Calculated properties

## monoclinic zirconium oxide
DD-RSH-CAM results
calculated widest gap near the Fermi level: 6.395 eV
calculated gap between filled and empty levels: 6.395 eV
lab value: band gap = 5.83 eV (monoclinic, direct)